Simulation summary

We ran PBEsol on alpha-Ti (P63/mmc) (-1.6% biaxial strain in the (0001) plane) and found that its lowest zone-center optical phonon frequency (negative if imaginary) is 122.1 cm^-1, its phonon-induced electrical resistivity parallel to the basal plane at room temperature is 46.94 micro-ohm cm, its c-axis ρe-ph at room temperature is 41.35 micro-ohm cm, its total EPC strength λ is 0.536 and its electron mean free path at room temperature is 2.909 nm. When unstrained Ti (hcp, P63/mmc) is measured, the electron–phonon coupling constant is 0.38. When unstrained Ti (hexagonal, P63/mmc) is measured, the resistivity is 48 μΩ cm (single crystal, along c, 298 K). When unstrained Ti (α, hexagonal close-packed, P63/mmc) is measured, the resistivity is 45.35 μΩ cm (single crystal, in the basal plane, 298 K).

When Si3NbN4 (Pm-3m) is calculated with r2SCAN, the average volume per atom is 10.0 A^3/atom.

We ran MACE-MPA-0 (machine-learned potential) on WTaSi (Ima2) and found that its formation energy per atom is -0.38 eV per atom.

We ran rSCAN on B2PN (P-4m2) and found that its average volume per atom is 8.7 A^3/atom.